DFT results

Within r²SCAN+rVV10//rev-vdW-DF2, HCOOH/Ru(0001) precovered with dmbd at a density of 1.3 nm⁻² (1.59 nm² cell, dmbd: 2,3-dimethylbutadiene) (remark: the same calculation in rev-vdW-DF2 missed its lab check on clean surfaces) is found to have an energy of adsorption (negative = exothermic) of -0.98 eV.
Ru(acac)3 adsorbed on Al-terminated RuAl(100) precovered with 2.5 CH3 per nm² (1.61 nm² cell, acac: acetylacetonate) was studied in RPBE//rev-vdW-DF2 (remark: the same calculation in rev-vdW-DF2 missed its lab check on clean surfaces), where its energy of adsorption (negative = exothermic) equals -0.64 eV and its coverage-induced change in adsorption energy from the clean surface (positive if weaker) equals 0.22 eV.
Within RPBE//rev-vdW-DF2, MoO2Cl2 adsorbed on the N(CH3)2-precovered Si-terminated Mo3Si(110) surface (3.7 N(CH3)2/nm²) (1.35 nm² surface supercell) (remark: the same calculation in rev-vdW-DF2 missed its lab check on clean surfaces; the layer rearranges into a higher form than its reference, and a lower one may exist; the search may have missed a lower arrangement of the layer) is found to have an energy of adsorption (negative = exothermic) of 0.53 eV.
MoF6 on Mo(110) with 10.7 preadsorbed O atoms per nm² (1.12 nm² surface supercell) was studied in optB88-vdW//rev-vdW-DF2 (remark: the same calculation in rev-vdW-DF2 missed its lab check on clean surfaces; the layer rearranges into a higher form than its reference, and a lower one may exist; an adsorbed state may be short-lived; the layer has a lower arrangement that the search missed), where its energy of adsorption (negative = exothermic) equals -1.58 eV and its coverage-induced change in adsorption energy from the clean surface (positive if weaker) equals 1.22 eV.
MeOH adsorbed on fluorinated anatase TiO2(001), with 4.7 terminal F per nm² (molecular adsorption, coverage 0.78 nm⁻²) was studied in rev-vdW-DF2//r²SCAN+rVV10 (remark: not checked against measurements; the real surface's reconstruction is left out), where its adsorption energy, defined as E(adsorbate/surface) − E(surface) − E(free adsorbate) equals -1.07 eV.
further F atom added to Rh(111) with an existing F coverage of 11.9 atoms nm⁻² (1.01 nm² surface supercell) was studied in RPBE//rev-vdW-DF2 (remark: the same calculation in rev-vdW-DF2 missed its lab check on clean surfaces), where its energy of adsorption (negative = exothermic) equals -1.48 eV and its coverage-induced change in adsorption energy from the clean surface (positive if weaker) equals 1.75 eV.
AlN(10-10) with one OH on each top Al and one H on each top N, with adsorbed WF6 (molecular adsorption, coverage 1.08 nm⁻²) was studied in rev-vdW-DF2//r²SCAN+rVV10 (remark: not checked against measurements; partly dissociated, with a bond stretched by over 18%; the surface is metastable, as it has a lower form; at best metastable, as a reacted form is lower in r2SCAN+rVV10; a bond of the surface opens), where its adsorption energy, defined as E(adsorbate/surface) − E(surface) − E(free adsorbate) equals -1.01 eV.
adsorbed SiH3N(CH3)2 on the Si-terminated (111) surface of C54-phase TiSi2 at a CH3 precoverage of 8.8 nm⁻² (1.36 nm² surface supercell) was studied in r²SCAN+rVV10//rev-vdW-DF2 (remark: the same calculation in rev-vdW-DF2 missed its lab check on clean surfaces; the surface itself rearranges; an adsorbed state may be short-lived; it may split as it lands; may include a further rebuilding of the surface), where its energy of adsorption (negative = exothermic) equals -0.35 eV.
iPr-dad adsorbed on Ni/Si-terminated NiSi(010) (axes b < a < c) (iPr-dad: 1,4-diisopropyl-1,4-diazabutadiene) was studied in rev-vdW-DF2 (remark: this method missed its lab check), where its energy of adsorption (negative = exothermic) equals -3.28 eV and its formation energy w.r.t. CH4(g) + NH3(g) + H2(g) equals 5.02 eV.
Within optB88-vdW//rev-vdW-DF2, the C2H4/RhAl(110) adsorption system (Al/Rh-terminated, 4.0 Al(CH3)/nm² preadsorbed) (1.01 nm² surface supercell) (remark: the same calculation in rev-vdW-DF2 missed its lab check on clean surfaces; the layer rearranges into a lower form than its reference) is found to have an energy of adsorption (negative = exothermic) of -0.93 eV and a coverage-induced change in adsorption energy from the clean surface (positive if weaker) of 0.10 eV.
Within RPBE//rev-vdW-DF2, Cu(hfac)(cod) adsorbed on Al-terminated θ-CuAl2(001) precovered with 1.6 hfac per nm² (1.83 nm² cell, cod: 1,5-cyclooctadiene, hfac: hexafluoroacetylacetonate) (remark: the same calculation in rev-vdW-DF2 missed its lab check on clean surfaces; the surface itself rearranges; the layer rearranges into a higher form than its reference, and a lower one may exist; an adsorbed state may be short-lived; it may split as it lands) is found to have an energy of adsorption (negative = exothermic) of 0.39 eV.
Within r²SCAN+rVV10//rev-vdW-DF2, H2 adsorbed on Al-terminated γ-TiAl(110) precovered with 11.0 Cl per nm² (1.37 nm² cell) (remark: the same calculation in rev-vdW-DF2 missed its lab check on clean surfaces; the surface itself rearranges; the layer rearranges into a lower form than its reference; may include a further rebuilding of the surface; the layer is metastable; the slab's lower magnetic state isn't used) is found to have an energy of adsorption (negative = exothermic) of -0.05 eV and a coverage-induced change in adsorption energy from the clean surface (positive if weaker) of -0.01 eV.
Within RPBE-D3//r²SCAN+rVV10, SiMe3Cl adsorbed on GaAs(110), with one OH on each top Ga and one H on each top As (molecular adsorption, coverage 0.74 nm⁻²) (remark: not checked against measurements; the surface is metastable, as it has a lower form; at best metastable, as a reacted form is lower in r2SCAN+rVV10) is found to have an adsorption energy, defined as E(adsorbate/surface) − E(surface) − E(free adsorbate) of -0.52 eV.
CH4 adsorbed at the bare (1-102) face of α-Al2O3 (molecular adsorption, coverage 0.82 nm⁻²) was studied in ωB97M-V//r²SCAN+rVV10, where its adsorption energy, defined as E(adsorbate/surface) − E(surface) − E(free adsorbate) equals -0.33 eV.
Within optB88-vdW//rev-vdW-DF2, AlHCl2 adsorbed on Al/Cu-terminated η2-CuAl(001) (axes b < c < a) (remark: the same calculation in rev-vdW-DF2 missed its lab check) is found to have an energy of adsorption (negative = exothermic) of -2.16 eV and an energy of formation from Al(s), HCl(g) and H2(g) of -4.07 eV.
Within rev-vdW-DF2, CH3COOH(ads) on clean Re(0001) (molecular adsorption, coverage 0.95 nm⁻²) (remark: the same calculation in r2SCAN+rVV10 missed its lab check; at best metastable, as a reacted form is lower in r2SCAN+rVV10) is found to have an adsorption energy, defined as E(adsorbate/surface) − E(surface) − E(free adsorbate) of -0.94 eV.
Within optB88-vdW//rev-vdW-DF2, Al(C2H5)3 adsorbed on Al/Ni-terminated NiAl(110) precovered with 0.6 iPr-amd per nm² (1.64 nm² cell, iPr-amd: N,N'-diisopropylacetamidinate) (remark: the same calculation in rev-vdW-DF2 missed its lab check on clean surfaces) is found to have an energy of adsorption (negative = exothermic) of -1.43 eV.